{"formula": "amorphous Ga-Zn-O with Ga:Zn = 1:2", "case": "O atom (bonded to 1 Ga and 3 Zn; to 1 Ga and 2 Zn without the defect; 3.21 Å from the defect) at interstitial H (charge -1; as a hydroxyl; nearest metals Ga at 2.3 Å, Zn at 2.3 Å, Zn at 2.4 Å, Zn at 2.6 Å and Zn at 2.7 Å)", "xc": "HSE06 on r²SCAN geometries", "remark": "such values missed their lab check; a learned potential made the glass; metals trap two of the electrons, and in HSE06 such forms are almost never as stable as charge +1; includes a lasting rearrangement of the glass", "quadrupole coupling C_Q of ¹⁷O [MHz]": -3.31}
{"formula": "amorphous In-Zn-O with In:Zn = 1:3", "case": "O atom (bonded to 2 In and 2 Zn; 3.35 Å from the defect) (the higher in coupling of 2 such) at interstitial H (charge -1; as a hydroxyl; nearest metals Zn at 2.3 Å, Zn at 2.4 Å, In at 2.7 Å, Zn at 2.7 Å and Zn at 2.8 Å)", "xc": "r2SCAN", "remark": "such values missed their lab check; a learned potential made the glass; it may ionize in a larger cell; metals trap two of the electrons, and in HSE06 such forms are almost never as stable as charge +1", "quadrupole coupling C_Q of ¹⁷O [MHz]": 2.10, "field-gradient asymmetry η": 0.19}
{"formula": "amorphous In-Ga-Zn oxide (In:Ga:Zn = 5:1:3)", "case": "O atom (bonded to 3 In and 1 Zn; 3.82 Å from the defect) at interstitial H (charge -1; as a hydroxyl; nearest metals In at 2.4 Å, In at 2.6 Å, In at 2.6 Å, Ga at 2.7 Å and In at 3.0 Å)", "xc": "LAK on r²SCAN geometries", "remark": "such values missed their lab check; a learned potential made the glass; the structure isn't a minimum in HSE06; it may ionize in a larger cell; metals trap two of the electrons, and in HSE06 such forms are almost never as stable as charge +1", "quadrupole coupling C_Q of ¹⁷O [MHz]": -1.53}
{"formula": "non-crystalline InGaZnO4", "case": "O atom (bonded to 1 In and 2 Ga; 3.53 Å from the defect) at an O vacancy (charge 0; the missing O was bonded to 1 In and 2 Ga; nearest metals Ga at 1.6 Å, Ga at 1.8 Å, In at 2.3 Å, Zn at 2.9 Å and Zn at 3.0 Å)", "xc": "r2SCAN", "remark": "such values missed their lab check; a learned potential made the glass", "quadrupole coupling C_Q of ¹⁷O [MHz]": 5.60, "field-gradient asymmetry η": 0.14}
{"formula": "amorphous 2:1:1 indium-gallium-zinc oxide", "case": "O atom (bonded to 1 In, 1 Ga and 2 Zn at 1.92 to 2.11 Å), defect-free, quenched sample 1", "xc": "r2SCAN", "remark": "such values missed their lab check; a learned potential made the glass", "quadrupole coupling C_Q of ¹⁷O [MHz]": 2.88, "field-gradient asymmetry η": 0.64}
{"formula": "amorphous In-Ga-Zn oxide (In:Ga:Zn = 10:1:1)", "case": "O atom (bonded to 3 In; 3.82 Å from the defect) at an O vacancy holding two H (charge +2; as one H on metal and a hydroxyl; the missing O was bonded to 3 In and 1 Zn; nearest metals In at 1.9 Å, In at 2.3 Å, Zn at 2.6 Å, In at 2.8 Å and In at 3.4 Å)", "xc": "LAK on r²SCAN geometries", "remark": "such values missed their lab check; a learned potential made the glass; the sign means little, as η is near 1", "quadrupole coupling C_Q of ¹⁷O [MHz]": -4.10}
{"formula": "amorphous In-Ga-Zn oxide (In:Ga:Zn = 4:2:3)", "case": "O atom (bonded to 1 In and 3 Zn; 2.70 Å from the defect) at an O vacancy holding one H (charge +1; as H on metal; the missing O was bonded to 3 In and 1 Zn; nearest metals In at 1.9 Å, Zn at 2.0 Å, In at 2.5 Å, In at 3.1 Å and Zn at 3.5 Å)", "xc": "LAK on r²SCAN geometries", "remark": "such values missed their lab check; a learned potential made the glass", "quadrupole coupling C_Q of ¹⁷O [MHz]": -2.07}
{"formula": "amorphous In-Ga-O with In:Ga = 1:5", "case": "O atom (bonded to 3 Ga at 1.84 to 2.10 Å), defect-free, quenched sample 2", "xc": "LAK on r²SCAN geometries", "remark": "such values missed their lab check; a learned potential made the glass", "quadrupole coupling C_Q of ¹⁷O [MHz]": 3.91}
{"formula": "amorphous 4:1:1 indium-gallium-zinc oxide", "case": "O atom (bonded to 2 In, 1 Ga and 1 Zn; 2.96 Å from the defect) at an O vacancy holding one H (charge -1; as H on metal; the missing O was bonded to 2 In, 1 Ga and 1 Zn; nearest metals Zn at 1.8 Å, In at 1.8 Å, Zn at 2.5 Å, In at 2.7 Å and In at 3.5 Å)", "xc": "HSE06 on r²SCAN geometries", "remark": "such values missed their lab check; a learned potential made the glass; it may ionize in a larger cell; metals trap two of the electrons, and in HSE06 such forms are almost never as stable as charge +1", "quadrupole coupling C_Q of ¹⁷O [MHz]": 2.68}
{"formula": "amorphous In-Ga-Zn oxide (In:Ga:Zn = 1:1:2)", "case": "O atom (bonded to 2 Ga and 1 Zn; 3.66 Å from the defect) at an O vacancy holding one H (charge -1; as H on metal; the missing O was bonded to 2 Ga and 1 Zn; nearest metals In at 1.8 Å, Zn at 2.1 Å, Ga at 2.7 Å, In at 3.0 Å and Ga at 3.1 Å)", "xc": "r2SCAN", "remark": "such values missed their lab check; a learned potential made the glass; it may ionize in a larger cell; metals trap two of the electrons, and in HSE06 such forms are almost never as stable as charge +1", "quadrupole coupling C_Q of ¹⁷O [MHz]": 4.92, "field-gradient asymmetry η": 0.14}
{"formula": "amorphous In-Zn-O with In:Zn = 1:1", "case": "O atom (neighbours Zn at 1.95 Å (which has 3 O), In at 2.06 Å (4 O), In at 2.12 Å (5 O); 2.58 Å from the defect) at interstitial H (charge -1; as H on metal; nearest metals Zn at 1.6 Å, In at 2.1 Å, In at 2.3 Å, Zn at 2.6 Å and Zn at 3.1 Å)", "xc": "LAK on r²SCAN geometries", "remark": "such values missed their lab check; a learned potential made the glass; usually not the lowest form at this charge; includes a lasting rearrangement of the glass", "quadrupole coupling C_Q of ¹⁷O [MHz]": 4.14, "field-gradient asymmetry η": 0.17}
{"formula": "amorphous In-Ga-O with In:Ga = 3:1", "case": "O atom (bonded to 2 In and 1 Ga; 3.38 Å from the defect) at interstitial H (charge -1; as a hydroxyl; nearest metals In at 2.6 Å, In at 2.6 Å, In at 2.7 Å, Ga at 2.8 Å and Ga at 2.9 Å)", "xc": "LAK on r²SCAN geometries", "remark": "such values missed their lab check; a learned potential made the glass; it may ionize in a larger cell; metals trap two of the electrons, and in HSE06 such forms are almost never as stable as charge +1", "quadrupole coupling C_Q of ¹⁷O [MHz]": 5.67}
{"formula": "amorphous In-Ga oxide (In:Ga = 1:2)", "case": "O atom (bonded to 3 Ga at 1.84 to 1.96 Å) (the higher in coupling of 2 such), defect-free, quenched sample 2", "xc": "LAK on r²SCAN geometries", "remark": "such values missed their lab check; a learned potential made the glass", "quadrupole coupling C_Q of ¹⁷O [MHz]": 6.06}
{"formula": "amorphous Ga-Zn oxide (Ga:Zn = 5:1)", "case": "O atom (bonded to 4 Ga; to 3 Ga without the defect; 3.73 Å from the defect) at an O vacancy holding two H (charge +2; as one H on metal and a hydroxyl; the missing O was bonded to 3 Ga; nearest metals Ga at 1.8 Å, Ga at 1.9 Å, Ga at 2.2 Å, Ga at 3.4 Å and Ga at 3.7 Å)", "xc": "HSE06 on r²SCAN geometries", "remark": "such values missed their lab check; a learned potential made the glass", "quadrupole coupling C_Q of ¹⁷O [MHz]": 3.49}
{"formula": "amorphous Ga-Zn-O with Ga:Zn = 1:5", "case": "O atom (bonded to 4 Zn; 3.02 Å from the defect) at interstitial H (charge -1; as H on metal; nearest metals Zn at 1.7 Å, Zn at 1.8 Å, Zn at 2.6 Å, Zn at 3.3 Å and Zn at 3.3 Å)", "xc": "LAK on r²SCAN geometries", "remark": "such values missed their lab check; a learned potential made the glass; usually not the lowest form at this charge", "quadrupole coupling C_Q of ¹⁷O [MHz]": 1.92}
{"formula": "non-crystalline In2O3", "case": "O atom (bonded to 4 In at 2.07 to 2.21 Å), defect-free, quenched sample 3", "xc": "LAK on r²SCAN geometries", "remark": "such values missed their lab check; a learned potential made the glass; the sign means little, as η is near 1", "quadrupole coupling C_Q of ¹⁷O [MHz]": -2.57}
{"formula": "amorphous 3:1:1 indium-gallium-zinc oxide", "case": "O atom (bonded to 2 In and 1 Zn; 3.47 Å from the defect) at an O vacancy holding one H (charge -1; as H on metal; the missing O was bonded to 2 In and 1 Zn; nearest metals In at 1.6 Å, In at 2.1 Å, In at 2.2 Å, Zn at 2.6 Å and Zn at 3.1 Å)", "xc": "LAK on r²SCAN geometries", "remark": "such values missed their lab check; a learned potential made the glass; it may ionize in a larger cell; metals trap two of the electrons, and in HSE06 such forms are almost never as stable as charge +1; the sign means little, as η is near 1", "quadrupole coupling C_Q of ¹⁷O [MHz]": 3.40}
{"formula": "amorphous In-Zn-O with In:Zn = 2:1", "case": "O atom (bonded to 3 In and 1 Zn; 3.28 Å from the defect) at interstitial H (charge +1; as a hydroxyl; nearest metals Zn at 2.4 Å, In at 2.7 Å, In at 2.7 Å, Zn at 2.8 Å and In at 2.9 Å)", "xc": "r2SCAN", "remark": "such values missed their lab check; a learned potential made the glass; includes a lasting rearrangement of the glass", "quadrupole coupling C_Q of ¹⁷O [MHz]": 2.60, "field-gradient asymmetry η": 0.84}
{"formula": "amorphous 2:2:1 indium-gallium-zinc oxide", "case": "O atom (bonded to 3 In at 2.01 to 2.13 Å), defect-free, quenched sample 1", "xc": "r²SCAN with semicore states", "remark": "such values missed their lab check; a learned potential made the glass", "quadrupole coupling C_Q of ¹⁷O [MHz]": 4.52}
{"formula": "amorphous 3:2:1 indium-gallium-zinc oxide", "case": "O atom (bonded to 1 In, 1 Ga and 2 Zn; 3.16 Å from the defect) at interstitial H (charge +1; as a hydroxyl; nearest metals In at 2.5 Å, In at 2.7 Å, In at 2.7 Å, In at 2.9 Å and Ga at 2.9 Å)", "xc": "LAK on r²SCAN geometries", "remark": "such values missed their lab check; a learned potential made the glass", "quadrupole coupling C_Q of ¹⁷O [MHz]": -2.43}
{"formula": "amorphous 5:1:6 indium-gallium-zinc oxide", "case": "O atom (bonded to 2 In and 2 Zn at 2.06 to 2.14 Å), defect-free, quenched sample 1", "xc": "HSE06 on r²SCAN geometries", "remark": "such values missed their lab check; a learned potential made the glass", "quadrupole coupling C_Q of ¹⁷O [MHz]": -2.96}
{"formula": "amorphous 1:2:1 indium-gallium-zinc oxide", "case": "O atom (bonded to 2 In and 2 Zn; 3.42 Å from the defect) at an O vacancy holding one H (charge +1; as H on metal; the missing O was bonded to 3 In and 1 Ga; nearest metals In at 1.9 Å, In at 2.5 Å, In at 2.6 Å, Ga at 2.7 Å and Zn at 3.0 Å)", "xc": "LAK on r²SCAN geometries", "remark": "such values missed their lab check; a learned potential made the glass; includes a lasting rearrangement of the glass", "quadrupole coupling C_Q of ¹⁷O [MHz]": -1.45}
{"formula": "amorphous In-Ga oxide (In:Ga = 2:1)", "case": "O atom (bonded to 1 In and 2 Ga; 2.70 Å from the defect) at an O vacancy (charge +2; the missing O was bonded to 1 In and 2 Ga; nearest metals Ga at 2.3 Å, Ga at 2.4 Å, In at 2.4 Å, Ga at 3.1 Å and Ga at 3.1 Å)", "xc": "r2SCAN", "remark": "such values missed their lab check; a learned potential made the glass; the structure isn't a minimum in HSE06; includes a lasting rearrangement of the glass", "quadrupole coupling C_Q of ¹⁷O [MHz]": 4.53, "field-gradient asymmetry η": 0.51}
{"formula": "amorphous In-Ga-Zn oxide (In:Ga:Zn = 1:3:6)", "case": "O atom (bonded to 1 Ga and 3 Zn; 3.99 Å from the defect) at an O vacancy holding two H (charge +2; as one H on metal and a hydroxyl; the missing O was bonded to 1 In, 1 Ga and 2 Zn; nearest metals Ga at 1.9 Å, Zn at 2.0 Å, Zn at 2.2 Å, In at 3.1 Å and Ga at 3.5 Å)", "xc": "r2SCAN", "remark": "such values missed their lab check; a learned potential made the glass", "quadrupole coupling C_Q of ¹⁷O [MHz]": 3.23, "field-gradient asymmetry η": 0.42}